First-principles data

- PbS$_{3}$ (P2$_{1}$/m, No. 11), at 6 GPa: TASK calculated bandgap energy 0.00 eV
- C8H6CrS4 (P-1): DD-RSH-CAM calculated minimum vertical band gap 3.804 eV
- GeHfO$_{8}$Si$_{2}$ (P3, No. 143), -1.6% biaxial strain in the (0001) plane: PET-OMAD-S (machine-learned potential) average volume per atom 18.2 Å³ per atom
- CdSiP$_{2}$ (cadmium silicon phosphide) (I$\bar{4}$2d, No. 122), -1.6% uniaxial strain along [110]: r2SCAN meta-GGA harmonic average of the effective mass of holes over crystal directions 0.303 m0, strain energy E$_{s}$ 1.859 meV atom⁻¹, uniaxial stress σ (positive in tension) -1.769 GPa; vs lab value: unstrained CdSiP2 (chalcopyrite, I-42d): hole mass 0.7 m_e
- SnZn$_{3}$ (Pm$\bar{3}$m, No. 221), on the lattice of SnNi3: SevenNet-0 (machine-learned potential) polycrystalline longitudinal elastic wave velocity v$_{l}$ 5.190 km/s, speed of sound (shear waves, polycrystal) 2.264 km/s, Debye temperature from elastic constants 324.2 K
- TaTi$_{4}$W$_{5}$ (P4/mmm, No. 123): DFT (PBEsol) ΔH$_{f}$ 0.05 eV/atom
- C$_{8}$H$_{8}$Fe$_{2}$N$_{8}$O$_{4}$S$_{2}$ (P$\bar{1}$, No. 2), at 0.5 GPa: r2SCAN+D3(BJ) (remark: doubtful: a label or description may not fit the structure that was computed) lowest zone-center optical phonon frequency (negative if imaginary) 31.12 cm-1
- NiO$_{2}$Zn (Pmmm, No. 47): PBEsol+SOC maximum local spin moment 1.281 μB, maximum absolute local orbital moment 0.129 μB
- Cs$_{2}$Li$_{2}$NiPdSe$_{4}$ (Pmm2, No. 25): HSE06 hybrid DFT electron effective mass 0.62 m0
- V2Rh2In (I4/mmm): mBEEF density of states N(E) averaged over approximately E$_{F}$ ± 0.2 eV 0.727 states/eV per atom
- Hf4MoGa (P4/mcc): r2SCAN meta-GGA ΔH$_{f}$ -0.16 eV/atom
- CaCu$_{2}$O$_{3}$ (Pmmn, No. 59), +1.5% uniaxial strain along [100]: HISS calculated bandgap energy 0.00 eV
- BaMgPb (P4/nmm, No. 129): r2SCAN meta-GGA elastic modulus C$_{33}$ 46.90 GPa, elastic modulus C$_{44}$ 18.00 GPa, VRH Poisson's ratio 0.222, polycrystalline longitudinal elastic wave velocity v$_{l}$ 3.127 km/s, speed of sound (shear waves, polycrystal) 1.870 km/s, Debye temperature from elastic constants 189.8 K
- HfV (Pm$\bar{3}$m, No. 221), spins up-up-down-down: r2SCAN meta-GGA density of states N(E) averaged over approximately E$_{F}$ ± 0.4 eV 0.590 states/eV per atom, maximum local spin moment 2.241 μB
- Pt$_{7}$W (Fm$\bar{3}$m, No. 225): HSE06 hybrid DFT density of states N(E) averaged over approximately E$_{F}$ ± 0.2 eV 1.010 states/eV per atom, modulus of rigidity (Hill average) 67.53 GPa, Young's modulus E in the Hill approximation 188.1 GPa, elastic modulus C$_{11}$ 344.7 GPa, elastic modulus C$_{12}$ 266.5 GPa, elastic modulus C$_{44}$ 97.33 GPa
- ordered Li$_{0.5}$Na$_{0.5}$AlSe$_{2}$ (I$\bar{4}$2m, No. 121): r2SCAN meta-GGA compression modulus 41 GPa
- ordered In$_{0.125}$Ga$_{0.625}$Al$_{0.25}$As (C2, No. 5), at 1.5 GPa: DFT (PBEsol) harmonic average of the effective mass of holes over crystal directions 0.121 m0
- YbPt5 (Cm): r2SCAN meta-GGA (remark: 4f levels left out) calculated bandgap energy 0.00 eV
- Pb$_{3}$S$_{5}$Zn$_{2}$ (R3m, No. 160): rev-vdW-DF2 ΔH$_{f}$ -0.67 eV/atom
- GaMoZr$_{4}$ (P4/mcc, No. 124): r2SCAN+rVV10 (remark: doubtful: it includes the strain energy of another functional's geometry) ΔH$_{f}$ -0.21 eV/atom
- Ag$_{2}$CdSe$_{2}$SiTe$_{2}$ (Fmm2, No. 42), +2% biaxial strain in the (001) plane: r2SCAN meta-GGA strain energy E$_{s}$ 3.078 meV atom⁻¹, average of the two in-plane principal stresses (tension taken as positive) 0.878 GPa
- HfN$_{8}$Sn$_{5}$ (R$\bar{3}$m, No. 166): AK13 electron effective mass 0.16 m0
- MgPd5AlGa (I4mm): PET-OMat-S (machine-learned potential) average volume per atom 15.2 Å³ per atom
- LiTa3O8 (P21/c): r2SCAN meta-GGA (remark: doubtful: two programs disagree under PBEsol) harmonic average of the effective mass of holes over crystal directions 2.192 m0